{"compound": "Zr₆NiIr₅", "space_group": "Immm, No. 71", "method": "r²SCAN", "n(Zr 4d) per atom summed over filled states": 3.0, "centre of gravity of the occupied Zr 4d states with respect to the Fermi energy [eV]": -3.30, "n(Ni 3d) per atom summed over filled states": 8.9, "centre of gravity of the occupied Ni 3d states with respect to the Fermi energy [eV]": -1.97, "n(Ir 5d) per atom summed over filled states": 8.0, "centre of gravity of the occupied Ir 5d states with respect to the Fermi energy [eV]": -3.54}
{"compound": "ScPd₈Sn₂", "space_group": "Immm, No. 71", "method": "r²SCAN", "n(Sc 3d) per atom summed over filled states": 1.6, "centre of gravity of the occupied Sc 3d states with respect to the Fermi energy [eV]": -2.72, "n(Pd 4d) per atom summed over filled states": 9.4, "centre of gravity of the occupied Pd 4d states with respect to the Fermi energy [eV]": -2.91, "n(Sn 5s) per atom summed over filled states": 1.4, "centre of gravity of the occupied Sn 5s states with respect to the Fermi energy [eV]": -8.05}
{"compound": "Cs₃NdTm₂Se₆", "space_group": "C2/m, No. 12", "method": "r2SCAN+rVV10", "n(Cs 5p) per atom summed over filled states": 6.0, "band center ε_5p − E_VBM of occupied Cs states [eV]": -8.32, "n(Nd 5d) per atom summed over filled states": 1.8, "n(Tm 5d) per atom summed over filled states": 1.8, "n(Se 4p) per atom summed over filled states": 4.9, "band center ε_4p − E_VBM of occupied Se states [eV]": -1.49}
{"compound": "Mg₈Pt₂Cu", "space_group": "Immm, No. 71", "method": "r²SCAN", "n(Pt 5d) per atom summed over filled states": 9.5, "centre of gravity of the occupied Pt 5d states with respect to the Fermi energy [eV]": -3.43, "n(Cu 3d) per atom summed over filled states": 9.9, "centre of gravity of the occupied Cu 3d states with respect to the Fermi energy [eV]": -3.02}
{"compound": "ordered ZnSe₀.₈S₀.₂", "space_group": "R3m, No. 160", "method": "r²SCAN", "n(Zn 3d) per atom summed over filled states": 10, "band center ε_3d − E_VBM of occupied Zn states [eV]": -6.44, "n(Se 4p) per atom summed over filled states": 5.2, "band center ε_4p − E_VBM of occupied Se states [eV]": -2.51, "n(S 3p) per atom summed over filled states": 5.2, "band center ε_3p − E_VBM of occupied S states [eV]": -2.95}
{"compound": "Ca2Ni4CuGe3", "space_group": "P-4m2", "method": "r²SCAN", "n(Ni 3d) per atom summed over filled states": 8.9, "centre of gravity of the occupied Ni 3d states with respect to the Fermi energy [eV]": -1.96, "n(Cu 3d) per atom summed over filled states": 9.8, "centre of gravity of the occupied Cu 3d states with respect to the Fermi energy [eV]": -2.99, "n(Ge 4s) per atom summed over filled states": 1.6, "centre of gravity of the occupied Ge 4s states with respect to the Fermi energy [eV]": -9.07}
{"compound": "Bi₄(BO₃)₄(O₂)", "space_group": "P1̄, No. 2", "method": "r²SCAN", "n(Bi 6s) per atom summed over filled states": 1.8, "band center ε_6s − E_VBM of occupied Bi states [eV]": -8.33, "n(Bi 6p) per atom summed over filled states": 1.3, "band center ε_6p − E_VBM of occupied Bi states [eV]": -4.11, "n(B 2p) per atom summed over filled states": 1.0, "band center ε_2p − E_VBM of occupied B states [eV]": -4.70}
{"compound": "Heusler YAu₂In", "method": "r²SCAN", "n(In 5p) per atom summed over filled states": 2.5, "centre of gravity of the occupied In 5p states with respect to the Fermi energy [eV]": -3.10}
{"compound": "Ti₄Pd₅Cu", "space_group": "P4/mmm, No. 123", "method": "r²SCAN", "n(Ti 3d) per atom summed over filled states": 2.8, "centre of gravity of the occupied Ti 3d states with respect to the Fermi energy [eV]": -2.19, "n(Pd 4d) per atom summed over filled states": 9.2, "centre of gravity of the occupied Pd 4d states with respect to the Fermi energy [eV]": -3.94, "n(Cu 3d) per atom summed over filled states": 9.8, "centre of gravity of the occupied Cu 3d states with respect to the Fermi energy [eV]": -2.74}
{"compound": "CePtSn", "space_group": "Pnma, No. 62", "method": "r²SCAN", "n(Ce 5d) per atom summed over filled states": 2.1, "centre of gravity of the occupied Ce 5d states with respect to the Fermi energy [eV]": -2.52, "n(Ce 4f) per atom summed over filled states": 1.2, "centre of gravity of the occupied Ce 4f states with respect to the Fermi energy [eV]": -0.31, "n(Pt 5d) per atom summed over filled states": 8.9, "centre of gravity of the occupied Pt 5d states with respect to the Fermi energy [eV]": -3.38}
{"compound": "Gd₂GeCl₂", "space_group": "P3̄m1, No. 164", "method": "r2SCAN+rVV10", "n(Gd 5d) per atom summed over filled states": 1.8, "band center ε_5d − E_VBM of occupied Gd states [eV]": -2.75, "n(Gd 4f) per atom summed over filled states": 7.1, "band center ε_4f − E_VBM of occupied Gd states [eV]": -5.38, "n(Ge 4s) per atom summed over filled states": 1.3, "band center ε_4s − E_VBM of occupied Ge states [eV]": -7.66}
{"compound": "Ag2SnF8", "space_group": "C2/m", "method": "r²SCAN", "n(Ag 4d) per atom summed over filled states": 9.3, "band center ε_4d − E_VBM of occupied Ag states [eV]": -2.22, "n(Sn 5s) per atom summed over filled states": 0.5, "band center ε_5s − E_VBM of occupied Sn states [eV]": -7.31, "n(Sn 5p) per atom summed over filled states": 0.6, "band center ε_5p − E_VBM of occupied Sn states [eV]": -4.77}
{"compound": "Na₄ScSbO₆", "space_group": "C2, No. 5", "method": "r²SCAN", "n(O 2p) per atom summed over filled states": 5.2, "band center ε_2p − E_VBM of occupied O states [eV]": -1.36}
{"compound": "Zr3CoIr2Ga2Al", "space_group": "Amm2", "method": "r²SCAN", "n(Ga 4s) per atom summed over filled states": 1.2, "centre of gravity of the occupied Ga 4s states with respect to the Fermi energy [eV]": -6.88, "n(Ga 4p) per atom summed over filled states": 2.4, "centre of gravity of the occupied Ga 4p states with respect to the Fermi energy [eV]": -3.00, "n(Al 3p) per atom summed over filled states": 2.3, "centre of gravity of the occupied Al 3p states with respect to the Fermi energy [eV]": -3.02}
{"compound": "C₁₀H₉BrClNO₂", "space_group": "P2₁, No. 4", "method": "r2SCAN+rVV10", "n(C 2p) per atom summed over filled states": 2.7, "band center ε_2p − E_VBM of occupied C states [eV]": -4.75, "n(H 1s) per atom summed over filled states": 0.7, "band center ε_1s − E_VBM of occupied H states [eV]": -5.59, "n(O 2p) per atom summed over filled states": 4.6, "band center ε_2p − E_VBM of occupied O states [eV]": -3.43}
{"compound": "KPrP₄O₁₂", "space_group": "P2₁, No. 4", "method": "r²SCAN", "n(K 3p) per atom summed over filled states": 6.0, "band center ε_3p − E_VBM of occupied K states [eV]": -10.75, "n(Pr 5d) per atom summed over filled states": 1.1, "band center ε_5d − E_VBM of occupied Pr states [eV]": -3.53, "n(P 3p) per atom summed over filled states": 1.1, "band center ε_3p − E_VBM of occupied P states [eV]": -5.59}
{"compound": "Th(HPO₃)₂", "space_group": "P3̄m1, No. 164", "method": "r2SCAN+rVV10", "n(Th 6d) per atom summed over filled states": 1.4, "band center ε_6d − E_VBM of occupied Th states [eV]": -3.46, "n(Th 5f) per atom summed over filled states": 0.6, "band center ε_5f − E_VBM of occupied Th states [eV]": -2.42, "n(H 1s) per atom summed over filled states": 1.0, "band center ε_1s − E_VBM of occupied H states [eV]": -3.61}
{"compound": "La₂CoC₄", "space_group": "Ibam, No. 72", "method": "r²SCAN", "n(C 2p) per atom summed over filled states": 3.1, "centre of gravity of the occupied C 2p states with respect to the Fermi energy [eV]": -4.60}
{"compound": "dolomite-type SrSn(BO3)2", "space_group": "R-3", "method": "r²SCAN", "n(O 2p) per atom summed over filled states": 5.0, "band center ε_2p − E_VBM of occupied O states [eV]": -2.46}
{"compound": "Mn2Fe3Sb(PO4)6", "space_group": "R3", "method": "r2SCAN+U", "n(Sb 5p) per atom summed over filled states": 1.1, "band center ε_5p − E_VBM of occupied Sb states [eV]": -7.65, "n(P 3p) per atom summed over filled states": 1.0, "band center ε_3p − E_VBM of occupied P states [eV]": -5.68, "n(O 2p) per atom summed over filled states": 5.1, "band center ε_2p − E_VBM of occupied O states [eV]": -3.50}
{"compound": "YTi₂Ge₂", "space_group": "I4/mmm, No. 139", "method": "r²SCAN", "n(Ge 4p) per atom summed over filled states": 3.2, "centre of gravity of the occupied Ge 4p states with respect to the Fermi energy [eV]": -2.89}
{"compound": "Ba₂MgIn₂As₄", "space_group": "C2/m, No. 12", "method": "r2SCAN+rVV10", "n(Ba 5p) per atom summed over filled states": 6.0, "band center ε_5p − E_VBM of occupied Ba states [eV]": -14.04, "n(In 5s) per atom summed over filled states": 1.1, "band center ε_5s − E_VBM of occupied In states [eV]": -6.67, "n(In 5p) per atom summed over filled states": 1.8, "n(As 4s) per atom summed over filled states": 1.7}
{"compound": "Li₃Ni₂SbO₆", "space_group": "C2/m, No. 12", "method": "r2SCAN+U", "n(Ni 3d) per atom summed over filled states": 8.2, "band center ε_3d − E_VBM of occupied Ni states [eV]": -2.43, "n(Sb 5s) per atom summed over filled states": 0.7, "band center ε_5s − E_VBM of occupied Sb states [eV]": -8.03, "n(Sb 5p) per atom summed over filled states": 1.1, "band center ε_5p − E_VBM of occupied Sb states [eV]": -5.02}
{"compound": "YBi₂FeO₆", "space_group": "R3, No. 146", "method": "r2SCAN+U", "n(Fe 3d) per atom summed over filled states": 5.6, "band center ε_3d − E_VBM of occupied Fe states [eV]": -5.65, "n(O 2p) per atom summed over filled states": 5.0, "band center ε_2p − E_VBM of occupied O states [eV]": -2.31}
{"compound": "K₃PuSb₂Te₆", "space_group": "C2/m, No. 12", "method": "r2SCAN+rVV10", "n(K 3p) per atom summed over filled states": 6.0, "band center ε_3p − E_VBM of occupied K states [eV]": -14.04, "n(Pu 6d) per atom summed over filled states": 2.1, "n(Pu 5f) per atom summed over filled states": 5.3, "band center ε_5f − E_VBM of occupied Pu states [eV]": -0.55, "n(Sb 5s) per atom summed over filled states": 2.0}
{"compound": "Sc12Cu6In", "space_group": "Im-3", "method": "r²SCAN", "n(Sc 3d) per atom summed over filled states": 1.9, "centre of gravity of the occupied Sc 3d states with respect to the Fermi energy [eV]": -1.48, "n(Cu 3d) per atom summed over filled states": 9.7, "centre of gravity of the occupied Cu 3d states with respect to the Fermi energy [eV]": -3.81, "n(In 5s) per atom summed over filled states": 1.3, "centre of gravity of the occupied In 5s states with respect to the Fermi energy [eV]": -6.14}
{"compound": "Y5Si2Sb", "space_group": "I4/mcm", "method": "r²SCAN", "n(Sb 5p) per atom summed over filled states": 3.8, "centre of gravity of the occupied Sb 5p states with respect to the Fermi energy [eV]": -3.17}
{"compound": "Ag5S", "space_group": "Cmmm", "method": "r²SCAN", "n(Ag 4d) per atom summed over filled states": 9.9, "centre of gravity of the occupied Ag 4d states with respect to the Fermi energy [eV]": -4.62, "n(S 3p) per atom summed over filled states": 4.9, "centre of gravity of the occupied S 3p states with respect to the Fermi energy [eV]": -3.63}
{"compound": "Sr₂NpMoO₆", "space_group": "P2₁/c, No. 14", "method": "r2SCAN+U", "n(O 2p) per atom summed over filled states": 4.9, "band center ε_2p − E_VBM of occupied O states [eV]": -3.78}
{"compound": "K₄ScPu₃O₁₂", "space_group": "I4/m, No. 87", "method": "r2SCAN+U", "n(K 3p) per atom summed over filled states": 5.9, "band center ε_3p − E_VBM of occupied K states [eV]": -12.00, "n(Sc 3d) per atom summed over filled states": 1.1, "band center ε_3d − E_VBM of occupied Sc states [eV]": -2.71, "n(Pu 6d) per atom summed over filled states": 1.6, "band center ε_6d − E_VBM of occupied Pu states [eV]": -3.41}
{"compound": "Ba₂La₄Ti₅O₁₈", "space_group": "R3m, No. 160", "method": "r²SCAN", "n(Ti 3d) per atom summed over filled states": 2.0, "band center ε_3d − E_VBM of occupied Ti states [eV]": -3.00, "n(O 2p) per atom summed over filled states": 4.9, "band center ε_2p − E_VBM of occupied O states [eV]": -2.01}
{"compound": "MnPdAuAl", "space_group": "F4̄3m, No. 216", "method": "r²SCAN", "n(Al 3p) per atom summed over filled states": 2.6, "centre of gravity of the occupied Al 3p states with respect to the Fermi energy [eV]": -3.91}